First-principles data

monoclinic V5W2Mo5 (space group C2/m) by r²SCAN => DOS at EF with SOC 0.59 per eV per atom
monoclinic V3W6Mo2 (space group C2/m) by r²SCAN => DOS at EF with SOC 0.41 per eV per atom
Mn2FeSnN (space group P4/mmm) by r²SCAN => DOS at EF with SOC 0.35 per eV per atom
LaInGaSn (space group Pmmm) by r²SCAN => DOS at EF with SOC 0.46 per eV per atom